First-principles data

Q: What does transition-state theory on RPBE//r2SCAN+rVV10 give for the reaction O-ZnMe* + H → O-Zn(CH2)* + H2 (hydrogen abstraction by a radical; following O-H* + ZnMe2 → O-ZnMe* + CH4; the grafted Zn is bonded to one O of the surface) on α-cristobalite SiO2(101) with 4.9 single silanols per nm² (1.63 nm² cell) (remark: not checked against measurements)?
A: The common logarithm of the barrier-crossing frequency per free site, in s⁻¹, from the gas at 1 Torr and 100 °C is 1.2, the common logarithm of the barrier-crossing frequency per free site, in s⁻¹, from the gas at 1 Torr and 200 °C is 1.9, the common logarithm of the barrier-crossing frequency per free site, in s⁻¹, from the gas at 1 Torr and 300 °C is 2.4 and the common logarithm of the barrier-crossing frequency per free site, in s⁻¹, from the gas at 1 Torr and 400 °C is 2.7.